DFT results

YAgS2 (C2) was studied in PBEsol, where its bulk modulus equals 76 GPa.

Ti3Ru (Cmcm) was studied in PET-MAD-S 1.6 (machine-learned potential), where its bulk modulus equals 142 GPa.

Zn3Hg3SeTe5 (Pmm2) was studied in Stillinger-Weber (force field), where its bulk modulus equals 49 GPa.

Within PBEsol, K4Ba4As3P (P-43m) is found to have a bulk modulus of 25 GPa.

Within PBEsol, Cs3KTe2 (P-4m2) is found to have a bulk modulus of 12 GPa.

Ba2SrSnO (P4/mmm) was studied in SevenNet-0 (machine-learned potential), where its bulk modulus equals 41 GPa.

Within HSE06, Ti2Cu2Si2AsP (P4mm) is found to have a bulk modulus of 141 GPa.

Ge4SSe3 (R-3m) was studied in r2SCAN, where its bulk modulus equals 64 GPa.

Within PET-OMat-S (machine-learned potential), MgTa3B8 (P6/mmm) is found to have a bulk modulus of 242 GPa.

Within PBEsol, Ba2STe (R-3m) is found to have a bulk modulus of 38 GPa.

monoclinic SrC2 was studied in PBEsol, where its bulk modulus equals 48 GPa.

Within PET-MAD-S 1.6 (machine-learned potential), Al6PSb5 (P3m1) is found to have a bulk modulus of 55 GPa.

Within PBEsol, TlAu2Sb (R-3m) is found to have a bulk modulus of 68 GPa.

W2Al (P-3m1) was studied in SevenNet-0 (machine-learned potential), where its bulk modulus equals 262 GPa.

ZrW3Se7Te (P3m1) was studied in rVV10, where its bulk modulus equals 47 GPa.

Within PBEsol, Ga5BN6 (P3m1) is found to have a bulk modulus of 203 GPa.

Within PET-OMat-S (machine-learned potential), YZn3Al2 (P6/mmm) is found to have a bulk modulus of 74 GPa.

Within PBEsol, CaTiPd2 (P4/mmm) is found to have a bulk modulus of 96 GPa.

CsZnCuSe2 (Cmme) was studied in PBEsol, where its bulk modulus equals 23 GPa.

Within PET-OMat-S (machine-learned potential), In5P4As (R3m) is found to have a bulk modulus of 56 GPa.

Within rVV10, MnPd2O6 (P-31m) is found to have a bulk modulus of 76 GPa.

Within PBEsol, ZrPt2 (Immm) is found to have a bulk modulus of 206 GPa.

Cd2Be2S3Se (Amm2) was studied in PET-OMAD-S (machine-learned potential), where its bulk modulus equals 71 GPa.

YCuS2 (P-421m) was studied in PET-OMAD-S (machine-learned potential), where its bulk modulus equals 82 GPa.

Hf3NbCN3 (Pm-3m) was studied in PBEsol, where its bulk modulus equals 285 GPa.

Within PET-OMAD-S (machine-learned potential), Sr2AgMg (Amm2) is found to have a bulk modulus of 22 GPa.

Within rVV10, BiSb3S4Se2 (Cm) is found to have a bulk modulus of 35 GPa.

Ir4Co (R-3m) was studied in PET-OMat-S (machine-learned potential), where its bulk modulus equals 295 GPa.

Within r2SCAN, BaSe2S (Cc) (remark: doubtful: it relaxed to a cell whose proportions differ from the given one's by over 8%) is found to have a bulk modulus of 21 GPa.

InGaAlBSb4 (Pm) was studied in PET-OMat-S (machine-learned potential), where its bulk modulus equals 50 GPa.

Nb4AsP3 (Pmm2) was studied in HSE06, where its bulk modulus equals 201 GPa.

Nb3Ru (P4/mmm) was studied in PET-OMAD-S (machine-learned potential), where its bulk modulus equals 188 GPa.